Computed values

With HSE06, we obtain for a neutral As vacancy (site 1 of 2) in In7P2As2Sb3 in P1 (28-atom cell) a theoretical energy separation between the highest filled and lowest empty states of 0.000 eV.
With PBEsol, we obtain for a neutral S vacancy defect in a sheet of Hf3SSe2Te3 (cell size N_atoms = 36) a theoretical energy separation between the highest filled and lowest empty states of 0.000 eV.
With HSE06, we obtain for a Ge-on-Ag substitution (4-fold site) in Ag6SiSO8 in No. 141 (1 in every 12 substituted) a theoretical energy separation between the highest filled and lowest empty states of 0.000 eV.
With HSE06+D3(BJ), we obtain for a Co-on-Te substitution in h-GaTe (1 in every 16 substituted) a theoretical energy separation between the highest filled and lowest empty states of 0.185 eV, a total magnetization of the cell of 1 μ_B and a largest atomic spin magnetic moment of 1.994 μ_B.
With LDA, we obtain for a Cd-on-Zn substitution in Mg2ZnSb2 in No. 156 (1 in every 9 substituted) a theoretical energy separation between the highest filled and lowest empty states of 0.000 eV.
With HISS, we obtain for a Sn-on-W substitution (site 1 of 2) in γ-WO3 (1 in every 8 substituted) a theoretical energy separation between the highest filled and lowest empty states of 1.043 eV.
With PBEsol, we obtain for a Na-on-Ba substitution in SrSi2-type BaSi2 (1 in every 8 substituted) a theoretical energy separation between the highest filled and lowest empty states of 0.000 eV.
Calculations on a neutral Ga interstitial in In5GaAs3Sb3 in No. 8 (cell size N_atoms = 36) with BEEF-vdW yield a theoretical energy separation between the highest filled and lowest empty states of 0.000 eV.
Calculations on a Sb-on-Si substitution in Gd2Si2O7 in No. 12 (1 in every 6 substituted) with HSE06 yield a theoretical energy separation between the highest filled and lowest empty states of 1.929 eV, a total magnetization of the cell of 43 μ_B and a largest atomic spin magnetic moment of 6.935 μ_B.
With HSE06, we obtain for neutral Sb on the As site (site 1 of 2) in Ga6PAs2Sb3 in No. 156 (cell size N_atoms = 36) a theoretical energy separation between the highest filled and lowest empty states of 0.106 eV.
Calculations on an Er-on-Y substitution in 2H-YCuO2 (1 in every 8 substituted) with HSEsol yield a theoretical energy separation between the highest filled and lowest empty states of 4.023 eV, a total magnetization of the cell of 3 μ_B and a largest atomic spin magnetic moment of 2.950 μ_B.
Calculations on a neutral I vacancy defect in Ag2H2OFI in No. 4 (cell size N_atoms = 28) with MGGAC yield a theoretical energy separation between the highest filled and lowest empty states of 0.000 eV.
Calculations on a neutral S vacancy defect (next to 3 Hf) in HfPtS4 in No. 164 (cell size N_atoms = 24) with TASK yield a theoretical energy separation between the highest filled and lowest empty states of 0.000 eV.
Calculations on a neutral H interstitial in Zr2TiPdNi3As4 in P1 (33-atom cell) with HSE06 yield a theoretical energy separation between the highest filled and lowest empty states of 0.000 eV.
Calculations on a neutral Sn vacancy (site 5 of 6) in Sn6GeSi5 in P3m1 (36-atom cell) with LDA yield a theoretical energy separation between the highest filled and lowest empty states of 0.000 eV.
Calculations on a Sb-on-Co substitution in B20 CoSi (25% Sb substitution) with WC yield a theoretical energy separation between the highest filled and lowest empty states of 0.000 eV.